First-principles data

- the product complex of the gas-phase ligand exchange Al(CH3CH(CH3)O)(CH3)2 + AlH3 → AlH(CH3CH(CH3)O)(CH3) + AlH2(CH3), singlet: ωB97X-D3(BJ) Mayer bond order of the additional O–Al bond between the two reactants 0.64, net charge of the first reactant fragment from Hirshfeld population analysis 0.03 e